Calculated properties

- Ga-Zn-O in the amorphous phase (Ga:Zn at. ratio 2:1), O atom (bonded to 2 Ga and 1 Zn at 1.82 to 1.97 Å) (the higher in coupling of 2 such), defect-free, melt-quenched sample 8: HSE06 on r2SCAN geometries (remark: such values missed their lab check; a learned potential made the glass) ¹⁷O quadrupolar coupling constant C_Q 6.14 MHz
- In-Zn-O in the amorphous phase (In:Zn at. ratio 5:1), In atom (with a share of the trapped electrons; neighbours O at 2.19, 2.24, 2.40 and 2.50 Å; nearest metal Zn at 2.62 Å; 1.8 Å from the defect) at an O vacancy with one H 2.8 Å away (charge -1; as H on metal; the missing O was bonded to 2 In and 1 Zn; the metals nearest to the vacant site are In at 1.8 Å, Zn at 1.9 Å, In at 2.5 Å, Zn at 2.7 Å and In at 3.6 Å): r2SCAN ΔSCF (remark: not checked against measurements; a learned potential made the glass; it may ionize in a larger cell; metals trap two of the electrons, and in HSE06 such forms are almost never as stable as charge +1; without the cell's charged background, about 0.2 eV higher per unit of positive charge) ΔE<sub>B</sub>(In 3d) with respect to the pristine-film In average -0.57 eV
- amorphous In-Ga-Zn oxide (In:Ga:Zn = 1:3:6), O atom (bonded to 4 Zn; 3.69 Å from the defect) at an O vacancy holding two H (charge 0; as two H on metals; the missing O was bonded to 2 Ga and 1 Zn; nearest metals Ga at 1.8 Å, Ga at 1.9 Å, Zn at 2.5 Å, Ga at 2.6 Å and Zn at 3.2 Å): HSE06 on r2SCAN geometries (remark: such values missed their lab check; a learned potential made the glass) ¹⁷O quadrupolar coupling constant C_Q 1.28 MHz
- Zn-doped GaP (F-43m, 7.7×10²⁰ cm⁻³, 3.12% of Ga sites substituted), neutral dopants on a regular lattice, r2SCAN cell of the dopant-free crystal, SOC off: TASK on r2SCAN geometries (remark: not checked against measurements) impurity scattering potential for holes (rms matrix element times cell volume) at q = 0.58 Å⁻¹ and 0.27 eV from the valence band edge 51 eV Å³
- H adatoms on Al/Cu-terminated η2-CuAl(001), axes b < c < a, supercell area of 1.23 nm²: optB88-vdW//rev-vdW-DF2 (remark: not checked against measurements; the surface itself rearranges) adsorbate formation energy averaged over the layer, 12.2 nm⁻², with the chemical potential set by H<sub>2</sub>(g) -0.02 eV, adsorbate formation energy averaged over the layer, 14.6 nm⁻², with the chemical potential set by H<sub>2</sub>(g) -0.03 eV, adsorbate formation energy averaged over the layer, 16.2 nm⁻², with the chemical potential set by H<sub>2</sub>(g) -0.01 eV, adsorbate formation energy averaged over the layer, 20.3 nm⁻², with the chemical potential set by H<sub>2</sub>(g) 0.04 eV
- ligand-exchange pathway from ZrCl<sub>4</sub> + SiF<sub>4</sub> to ZrCl<sub>3</sub>F + SiClF<sub>3</sub> in the gas phase: r2SCAN-D4//ωB97X-D3(BJ) (remark: not checked against measurements) enthalpy change from reactants to products at 298 K 32.3 kJ/mol
- Si vacancy near the Si<sub>4</sub>O<sub>5</sub>N<sub>2</sub>/Si(001) interface, 3.4 Å on the Si side of interface 1, site bonded to 4 Si atoms: HISS (remark: one site in one model; a nearby site is lower; a lower state of another sort isn't counted; a broken-symmetry spin state; the same calculation in HSE06 missed its lab check) Fermi energy relative to the Si VBM at which charge states +1 and 0 are equally stable 0.19 eV, Fermi energy relative to the Si VBM at which charge states 0 and -1 are equally stable 1.08 eV
- thermal ALD of Ir on Ir(100) from Ir(C2H4)2(acac), then HCOOH, doses: 10 Pa for 2 s then 100 Pa for 10 s, with 5 s purges, acac: acetylacetonate: a mean-field microkinetic model on RPBE//rev-vdW-DF2 (worse than guessing on published processes) (remark: this model missed its lab check; the precursor already loosens a ligand as it lands; the model has no sink for the precursor's carbon, so any that stays limits growth; no sign that the precursor is stable) T<sub>max</sub> of the ALD window (temperature scan from 50 to 400 °C) 400 °C
- wurtzite AlN (space group P6<sub>3</sub>mc), S<sub>N</sub>–Mg<sub>Al</sub> center, charge +1, spin 1/2, about Cs symmetry, nucleus: Al with 4 N at 1.87 to 1.90 Å, 1.9 Å from the atom with the most spin, mean of 2 alike: DD-PBE0 on HSE06 geometries (remark: the sign means little, as η is near 1) ²⁷Al quadrupolar coupling constant 4.33 MHz
- In-Ga-O in the amorphous phase (In:Ga at. ratio 1:5), Ga atom (bonded to 4 O; 2.94 Å from the defect) at interstitial H (charge -1; as a hydroxyl; nearest metals Ga at 2.2 Å, Ga at 2.3 Å, Ga at 2.3 Å, Ga at 2.6 Å and Ga at 2.7 Å): r2SCAN meta-GGA (remark: not checked against measurements; a learned potential made the glass; metals trap two of the electrons, and in HSE06 such forms are almost never as stable as charge +1; includes a lasting rearrangement of the glass; without the cell's charged background, about 0.2 eV higher per unit of positive charge; with the core hole its sign may differ) Ga 1s binding energy shift without final-state effects, relative to the Ga average in the defect-free film -0.07 eV, initial-state gallium 1s core-electron binding energy minus that of the same atom without the defect -0.13 eV
- alpha-Al<sub>2</sub>O<sub>3</sub> (space group R-3c), O<sub>i</sub>–Hf<sub>Al</sub> center, charge -1, C1 symmetry, local vibrational mode: the 3rd highest of 3: r2SCAN meta-GGA (remark: its lab check passed, but had no case like this; less sure, as it changed much in a smaller cell; may lie within the host's longitudinal optical band) change in harmonic vibrational frequency upon ¹⁸O labeling of the ¹⁶O atom of the defect -8.8 cm⁻¹
- alpha-quartz SiO<sub>2</sub> (space group P3<sub>2</sub>21), Hf<sub>Si</sub>–B<sub>Si</sub> center, charge 0, spin 1/2, about C1 symmetry, nucleus: B with 4 O at 1.40 to 1.49 Å, part of the defect, 1.48 Å from the atom with the most spin: HSE06 hybrid DFT (remark: in a test radical the isotropic part was over 25% off the all-electron value) isotropic ¹¹B hyperfine coupling constant -21.1 MHz, axial part b of the boron-11 hyperfine tensor (where A∥ = a + 2b) -2.79 MHz
- tetragonal MoSi<sub>2</sub> (space group I4/mmm), osmium diffusion via vacancies, substituting for Mo, as a complex with a vacant Mo site: RPBE on r2SCAN geometries (remark: not checked against measurements; an upper bound; activation energies built on it missed their lab check) migration barrier within the (001) plane 5.88 eV, upper bound on the barrier to 3D long-range migration, E<sub>m</sub> 7.92 eV, highest saddle-point energy for solute jumps, relative to the most stable solute–vacancy pair 5.21 eV
- O on C's site near the interface of nitrided SiO2 on the polar faces of 4H-SiC, 6.8 Å into the 4H-SiC from interface 1, the Si face, (0001), of 4H-SiC against nitrided SiO2: HSE06 hybrid DFT (remark: one site in one model; shallow levels aren't counted) q(E<sub>F</sub> = E<sub>VBM</sub>), 4H-SiC 2 e, equilibrium defect charge with E<sub>F</sub> aligned to the bottom of the conduction band of 4H-SiC 0.00 e
- the third intermediate in the aqueous cleavage of the Si-N bond of Si(NH2)2F-NHSiH3 (a cluster model of silicon nitride) by HF2⁻, 6 further explicit waters, etchant at 1 mol/L, associative path; at this point: adduct: B3LYP-D4/C-PCM d(Si–O) of the new bond 1.731 Å, angle between the newly formed bond and the leaving-group bond 91 deg
- ZB ZnO containing 8.33% lithium and 8.33% scandium (cation basis), σ = 0, single SQS configuration, Zn<sub>40</sub>Li<sub>4</sub>Sc<sub>4</sub>O<sub>48</sub>: r2SCAN+rVV10 (remark: not checked against measurements) total energy difference with respect to the wurtzite phase 12.6 meV per formula unit
- amorphous multicomponent oxide with In, Ga and Zn cations in a mole ratio of 1:3:2, Ga atom (bonded to 5 O at 1.83 to 2.21 Å), defect-free, melt-quenched sample 6: r2SCAN meta-GGA (remark: such values missed their lab check; a learned potential made the glass) ⁷¹Ga quadrupole coupling constant (C_Q) 11.4 MHz, η (EFG) 0.18
- the gas-phase silylation Cu(iPr-amd) + Si2Cl6 → Cu(SiCl3) + SiCl3N(C(CH3)(NCH(CH3)2))(CH(CH3)2), iPr-amd: N,N'-diisopropylacetamidinate: ωB97X-D3(BJ) activation entropy at 298 K and 1 bar relative to the separated reactants on the singlet surface -208.4 J/(mol K), ZPE correction to the singlet barrier height measured from the isolated reactants 7.1 kJ/mol
- reaction cyclo[CH2CHCHCHCHCH]* → C6H6* + H* on Si/Ti-terminated C54-TiSi2(131) (axes a < b < c): RPBE//rev-vdW-DF2 (remark: not checked against measurements) reaction energy for separately adsorbed reactants and products -0.44 eV
- CuAu-I ordered InGaAs2 (space group P-4m2), Ir on Ga's site, an ordered alloy, in its lowest form at each charge: HSE06 hybrid DFT (remark: not checked against measurements) relaxation volume in charge state +1 with the Fermi level at the valence band maximum -2.7 Å3, trace of the relaxation volume tensor for q = +1, E<sub>F</sub> at the CBM 14.0 Å3, biaxial strain coefficient of the formation energy ((001) plane, tensile strain positive) in charge state +1, Fermi energy at the valence-band maximum -51 meV/%, min ∂E<sub>form</sub>/∂ε for uniaxial stress along tetragonal [100], tension positive, minimum taken over orientations, charge state q = +1, ε<sub>F</sub> = VBM -55 meV/%, maximum strain derivative of the defect formation energy over orientations, uniaxial tension along [100] of the tetragonal cell, charge state +1, Fermi level at the VBM 6 meV/%
- cubic AlAs (space group F-43m), sheared along [11-2] on the (111) plane with hydrostatic pressure held at 4 GPa, remaining stresses relaxed, stress and strain referenced to the hydrostatically compressed crystal: RPBE (remark: not checked against measurements) ideal shear strength (first maximum of the true stress) 4.78 GPa, engineering shear strain γ at the ideal shear strength 31.5 %
- an extra Ni atom in amorphous SiO2 of ordinary density, built by bond switching, charge -1, mean over cells' lowest sites: r2SCAN meta-GGA (remark: this method missed its lab check; the glass is a bond-switching model) shortest Ni–X distance (X = any atom) 1.92 Å
- antipolar o-Hf<sub>0.5</sub>Zr<sub>0.5</sub>O<sub>2</sub> (Pbca) with 3.12% Ba cation substitution compensated by 1.56% vacancies on the O sublattice, Zr<sub>16</sub>Hf<sub>15</sub>BaO<sub>63</sub> SQS supercell, one configuration, matched to the polar phase's (111) plane at 0% biaxial strain, own lowest-energy orientation: r2SCAN+rVV10 average effective coordination number of O 3.3, mean O bond length 2.139 Å
- (11-20)-oriented hexagonal ZrB<sub>2</sub> surface (space group P6/mmm), AlB<sub>2</sub>-type structure, 15.8 Å thick slab, stepped surface, 5.49 × 7.10 Å cell, one of the two faces, B atom 2.44 Å below the topmost atom: r2SCAN meta-GGA QTAIM atomic charge -0.76 e, shortest B-B interatomic distance 1.766 Å